Calculated properties

Within r2SCAN on HSE06 geometries, the Si-C pair (Si_{C}–C_{Si}) in 4H-SiC (4H polytype, charge +1, spin 1/2, on the hexagonal site of C and the quasi-cubic site of Si, about Cs symmetry, nucleus: C with 4 Si at 1.87 to 1.91 Å, 3.11 Å from the atom with the most spin, mean of 2 alike) (remark: in a test radical the isotropic part was over 25% off the all-electron value) is found to have an isotropic ¹³C hyperfine coupling a of 26.7 MHz and an axial ¹³C hyperfine coupling b (A∥ = a + 2b) of 12.5 MHz.
The O-Be pair (O_{C}–Be_{C}) in diamond (C) (charge -1, spin 1/2, about Cs symmetry, nucleus: C with 4 C at 1.54 to 1.55 Å, 2.52 Å from the atom with the most spin, mean of 2 alike) was studied in DD-PBE0 on HSE06 geometries, where its isotropic ¹³C hyperfine coupling a equals 11.6 MHz, its axial ¹³C hyperfine coupling b (A∥ = a + 2b) equals 1.38 MHz and its net spin on the atom (in its Voronoi cell) equals 0.010 electrons.
The Zn-C pair (Zn_{Al}–C_{Al}) in corundum (Al2O3) (charge +3, spin 3/2, about C3 symmetry, nucleus: C with 3 O at 1.29 Å, part of the defect, 2.86 Å from the atom with the most spin) was studied in PBEsol on HSE06 geometries (remark: a state with opposed spins is lower; the ground state is unsure), where its isotropic ¹³C hyperfine coupling a equals 0.06 MHz, its axial ¹³C hyperfine coupling b (A∥ = a + 2b) equals 0.22 MHz and its net spin on the atom (in its Voronoi cell) equals 0.002 electrons.
Within r2SCAN on HSE06 geometries, the Y-C pair (Y_{Hf}–C_{O}) in baddeleyite-type HfO2 (charge +2, spin 1/2, on the O site with 3 Hf at a mean 2.08 Å, about C1 symmetry, nucleus: C with 2 O at 1.37 to 1.41 Å, 2 Hf at 2.30 to 2.52 Å and 1 Y at 2.66 Å, part of the defect and with the most spin) (remark: in a test radical the isotropic part was over 25% off the all-electron value) is found to have an isotropic ¹³C hyperfine coupling a of 130 MHz and an axial ¹³C hyperfine coupling b (A∥ = a + 2b) of 61.6 MHz.
Within PBEsol on HSE06 geometries, the Na-C pair (Na_{i}–C_{Si}) in α-quartz SiO2 (charge 0, spin 1/2, about C1 symmetry, nucleus: C with 3 O at 1.32 to 1.38 Å, part of the defect and with the most spin) is found to have an isotropic ¹³C hyperfine coupling a of 417 MHz, an axial ¹³C hyperfine coupling b (A∥ = a + 2b) of 65.5 MHz and a net spin on the atom (in its Voronoi cell) of 0.630 electrons.